Computed values

With r2SCAN+rVV10, we obtain for a threefold-coordinated Ga atom with one dangling bond and three N neighbours, near the interface between SiO2 and the polar faces of GaN (0.7 Å into the GaN from interface 1, the Ga face, (0001), of GaN against SiO2, total charge 0, reaction: Ga-Cl + H2O → Ga-OH + HCl) (remark: one path at one site in one model; not checked against measurements) a ΔEIS relative to a lone neutral passivated DB and H2O gas of -1.48 eV, a transition-state energy relative to the isolated neutral passivated site and gas-phase H2O of 0.55 eV and an energy of the final configuration relative to an isolated uncharged passivated centre and one H2O molecule in vacuum of 0.14 eV.
Calculations on the •Si≡Si3 defect near the Al2O3/Si(001) interface (0.5 Å into the Si from interface 2, the lower (001) face of Si against Al2O3, total charge 0, reaction: Si-H + H2O → Si-OH + H2) with HISS (remark: one path at one site in one model; the reactants have a lower arrangement; not checked against measurements) yield a ΔEIS relative to a lone neutral passivated DB and H2O gas of -0.25 eV.
With RPBE, we obtain for silicon dangling bond with two N neighbors and one O neighbor, near the interface between Si(001) and Si4O5N2 (1.9 Å into the amorphous Si4O5N2 from interface 1, total charge 0, reaction: Si-Cl + H2O → Si-OH + HCl) (remark: one path at one site in one model; not checked against measurements) a ΔEIS relative to a lone neutral passivated DB and H2O gas of 0.19 eV and an energy of the final configuration relative to an isolated uncharged passivated centre and one H2O molecule in vacuum of -0.01 eV.
With HSE06, we obtain for the •Si≡Si3 defect near the SiO2/Si(001) interface (0.7 Å into the Si from interface 2, total charge 0, reaction: Si-F + H2O → Si-OH + HF) (remark: one path at one site in one model; not checked against measurements) a ΔEIS relative to a lone neutral passivated DB and H2O gas of -0.03 eV, a transition-state energy relative to the isolated neutral passivated site and gas-phase H2O of 1.12 eV and an energy of the final configuration relative to an isolated uncharged passivated centre and one H2O molecule in vacuum of 0.19 eV.